With r2SCAN+SOC, we obtain for NdSF (space group P4/nmm) a undoped carriers of each sign (900 K) of 3.8e+15 per cm³. Calculations on MoTbO4F (space group P21/c, monoclinic) with DFT (r2SCAN) yield a rms displacement along one axis at 298 K (Tb) of 0.075 Å, a rms displacement along one axis at 298 K (Mo) of 0.077 Å, a rms displacement along one axis at 298 K (O) of 0.104 Å and a rms displacement along one axis at 298 K (F) of 0.110 Å.